Calculated properties

When CsCl-type IrAl (-1.5% biaxial strain in the (001) plane) is calculated with PET-OMat-S (machine-learned potential), the energy relative to the unstrained cell is 5.095 meV/atom and the mean in-plane stress, positive in tension is -3.787 GPa. When hexagonal diamond silicon (+3% biaxial strain in the (10-10) plane, other dimensions held) is calculated with DFT (PBEsol), the energy relative to the unstrained cell is 24.81 meV/atom and the mean in-plane stress, positive in tension is 6.215 GPa. When SrAlSiH (P3m1) (-0.75% biaxial strain in the (0001) plane) is calculated with PET-OMat-S (machine-learned potential), the energy relative to the unstrained cell is 1.035 meV/atom and the mean in-plane stress, positive in tension is -1.185 GPa. When Mg3ZnO4 (P4/mmm) (-2.4% biaxial strain in the (001) plane, other dimensions held) is calculated with rigid-ion Morse (force field), the energy relative to the unstrained cell is 15.37 meV/atom and the mean in-plane stress, positive in tension is -11.79 GPa. We ran PET-OMat-S (machine-learned potential) on hexagonal titanium diboride (+2% biaxial strain in the (0001) plane) and found that its energy relative to the unstrained cell is 13.90 meV/atom and its mean in-plane stress, positive in tension is 12.51 GPa. We ran DFT-LDA on AlBN2 (R3m) (+1% uniaxial strain along [0001]) and found that its energy relative to the unstrained cell is 1.612 meV/atom and its uniaxial stress, positive in tension is 6.582 GPa. When perovskite cesium cadmium fluoride (+2% biaxial strain in the (001) plane, other dimensions held) is calculated with DFT (PBEsol), the energy relative to the unstrained cell is 5.999 meV/atom and the mean in-plane stress, positive in tension is 2.612 GPa. When InAlP2 (P-4m2) (-3.6% uniaxial strain along [100], other dimensions held) is calculated with PET-OMat-S (machine-learned potential), the energy relative to the unstrained cell is 12.82 meV/atom and the uniaxial stress, positive in tension is -4.983 GPa. When PtS (P42/mmc) (+3% uniaxial strain along [001], other dimensions held) is calculated with GFN1-xTB (tight binding) (remark: doubtful: it relaxed to a cell whose proportions differ from the given one's by over 8%), the energy relative to the unstrained cell is 12.41 meV/atom and the uniaxial stress, positive in tension is 6.800 GPa. We ran rigid-ion Morse (force field) on α-lithium oxide (+1.5% shear strain between [001] and [110]) and found that its energy relative to the unstrained cell is 0.390 meV/atom and its shear stress is 1.010 GPa. We ran DFT (r2SCAN) on K2Te (potassium telluride) (Fm-3m) (+1% biaxial strain in the (001) plane) and found that its energy relative to the unstrained cell is 0.671 meV/atom and its mean in-plane stress, positive in tension is 0.255 GPa. We ran DFT (PBEsol) on Cu (Fm-3m) (-2.25% biaxial strain in the (001) plane) (remark: doubtful) and found that its energy relative to the unstrained cell is 7.562 meV/atom. When rutile tin dioxide (P4_2/mnm) (+4.5% biaxial strain in the (001) plane, other dimensions held) is calculated with rigid-ion Morse (force field), the energy relative to the unstrained cell is 64.36 meV/atom and the mean in-plane stress, positive in tension is 16.88 GPa. We ran DFT (PBE) on zinc-blende CdS (F-43m) (+4.5% biaxial strain in the (001) plane) and found that its energy relative to the unstrained cell is 14.30 meV/atom and its mean in-plane stress, positive in tension is 1.937 GPa. When BeZnSe2 (R3m) (+1% biaxial strain in the (0001) plane) is calculated with PET-MAD-S 1.6 (machine-learned potential), the energy relative to the unstrained cell is 1.784 meV/atom and the mean in-plane stress, positive in tension is 1.412 GPa. We ran PBE+D3(BJ) on B2 LuAu (Pm-3m) (+1.5% biaxial strain in the (001) plane) (remark: doubtful) and found that its energy relative to the unstrained cell is 4.861 meV/atom. We ran WC on fluorite-type barium fluoride (-2% biaxial strain in the (111) plane) and found that its energy relative to the unstrained cell is 5.109 meV/atom and its mean in-plane stress, positive in tension is -2.124 GPa. When SiGe (P-6m2) (+3.6% biaxial strain in the (0001) plane) is calculated with MACE-MPA-0 (machine-learned potential), the energy relative to the unstrained cell is 28.76 meV/atom and the mean in-plane stress, positive in tension is 5.403 GPa. We ran PET-OMAD-S (machine-learned potential) on ZnSiN2 (zinc silicon nitride) (R-3m) (+0.8% biaxial strain in the (0001) plane) and found that its energy relative to the unstrained cell is 2.199 meV/atom and its mean in-plane stress, positive in tension is 5.211 GPa. When BeZn2S3 (P3m1) (+3% biaxial strain in the (10-10) plane, other dimensions held) is calculated with PET-OMat-S+D3(BJ) (machine-learned potential), the energy relative to the unstrained cell is 18.46 meV/atom and the mean in-plane stress, positive in tension is 5.261 GPa. We ran DFT (PBE) on fcc lanthanum (Fm-3m) (+1% biaxial strain in the (001) plane) (remark: doubtful) and found that its energy relative to the unstrained cell is 0.785 meV/atom. When GaAlN2 (P3m1) (+2% biaxial strain in the (0001) plane) is calculated with rSCAN, the energy relative to the unstrained cell is 12.13 meV/atom and the mean in-plane stress, positive in tension is 8.885 GPa. When AlB3N4 (P-4m2) (-0.75% biaxial strain in the (100) plane) is calculated with MACE-MPA-0 (machine-learned potential), the energy relative to the unstrained cell is 1.765 meV/atom and the mean in-plane stress, positive in tension is -5.454 GPa. We ran DFT (PBEsol) on zinc-blende beryllium selenide (F-43m) (+1.5% uniaxial strain along [111]) and found that its energy relative to the unstrained cell is 1.768 meV/atom and its uniaxial stress, positive in tension is 2.299 GPa. We ran PBE+D3 on rock-salt calcium selenide (Fm-3m) (+2.4% biaxial strain in the (001) plane, other dimensions held) and found that its energy relative to the unstrained cell is 11.04 meV/atom and its mean in-plane stress, positive in tension is 2.717 GPa. We ran GFN1-xTB (tight binding) on alpha-Sn (Fd-3m) (+2.4% biaxial strain in the (111) plane, other dimensions held) and found that its energy relative to the unstrained cell is 16.19 meV/atom and its mean in-plane stress, positive in tension is 3.001 GPa. We ran PBEsol+D3(BJ) on B3 aluminum phosphide (+2.4% biaxial strain in the (001) plane) and found that its energy relative to the unstrained cell is 8.494 meV/atom and its mean in-plane stress, positive in tension is 2.792 GPa. We ran PET-OMat-S+D3(BJ) (machine-learned potential) on hexagonal zinc sulphide (+3% biaxial strain in the (0001) plane) and found that its energy relative to the unstrained cell is 15.61 meV/atom and its mean in-plane stress, positive in tension is 4.187 GPa. We ran PBE+D3 on MgGeN2 (magnesium germanium nitride) (P3m1) (+1.5% biaxial strain in the (0001) plane) and found that its energy relative to the unstrained cell is 4.897 meV/atom and its mean in-plane stress, positive in tension is 4.252 GPa. We ran DFT (r2SCAN) on Ni2Ga3 (P-3m1) (+2% biaxial strain in the (0001) plane, other dimensions held) (remark: doubtful) and found that its energy relative to the unstrained cell is 10.76 meV/atom. When K2PdC2 (P-3m1) (+0.5% uniaxial strain along [0001]) is calculated with DFT (PBEsol), the energy relative to the unstrained cell is 0.477 meV/atom and the uniaxial stress, positive in tension is 1.338 GPa. When GaBAs2 (P-4m2) (-3.6% uniaxial strain along [110]) is calculated with PET-MAD-S 1.6 (machine-learned potential), the energy relative to the unstrained cell is 9.240 meV/atom and the uniaxial stress, positive in tension is -4.387 GPa.